hybrid DFT (HSE06) gives NaNH2 (sodium amide) [I-4] a calculated least direct gap of 3.52 eV. r2SCAN+rVV10 predicts that AlAsO3 (aluminum arsenite) [P6322] has a calculated band gap of 4.09 eV. DFT (PBE) gives Na2O6SbTa [Fm-3m] a magnetic moment of 0.00 μB per atom. hybrid DFT (HSE06) predicts that FLu3O4 [C2/c] has a calculated least direct gap of 3.89 eV.